MgAl2B6 (R-3m) by rSCAN (remark: doubtful: it includes the strain energy of another functional's geometry) => energy relative to the composition-weighted average of AlB₂ and MgB₂ in their P6/mmm forms -42.58 meV atom⁻¹